First-principles data

RPBE on r2SCAN+rVV10 geometries gives one Mo atom on free-standing graphene with a divacancy whose 4 rim atoms are replaced by O (remark: the same calculation in r2SCAN+rVV10 missed its lab check; a lower state that displaces an atom of the sheet isn't counted) a −ΔE_ads at the most stable site, relative to the free atom of 1.26 eV and an energy at the most stable site relative to an adatom on the pristine sheet of -1.43 eV.
B2GP-PLYP-D3(BJ)//ωB97X-D3(BJ) predicts that the unimolecular gas-phase decomposition of In(SiH3)3 to In(SiH3)2 + SiH3 (remark: not checked against measurements) has a BDE(0 K) of 2.58 eV.
r2SCAN+rVV10 gives Hf0.5Zr0.5O2 with the monoclinic P21/c structure, Mn acceptors on 6.25% of the cation sublattice, O-site vacancies (3.12%) providing charge compensation (fully relaxed, single Hf15Zr15Mn2O62 SQS) (remark: not checked against measurements) a direction-averaged optical permittivity of 4.69.
ωB97M-V//r2SCAN+rVV10 gives the reaction O-H* + Mo(NtBu)2(NMe2)2 → O-Mo(NtBu)2(NMe2)* + HNMe2 (first ligand exchange) on α-Al2O3(0001), hydroxylated, 15.3 bridging OH groups/nm² (in-plane supercell area 1.37 nm²) (remark: r2SCAN+rVV10 missed its lab check on barriers; includes a rearrangement after desorption) an overall activation energy, largest rise from any state to a later one, with desorption included of 0.92 eV.